Calculated properties

According to r2SCAN+rVV10, Y/Nb co-substituted Pca2₁ ZrO2 (Y on 6.25% of cation sites, Nb on 6.25% of cation sites) ((001) film, 0% biaxial strain, one Zr28Y2Nb2O64 SQS) has an average AIM (Bader) charge of Y of 2.25 e, an average AIM (Bader) charge of Zr of 2.69 e, an average AIM (Bader) charge of Nb of 2.88 e and an average AIM (Bader) charge of O of -1.34 e.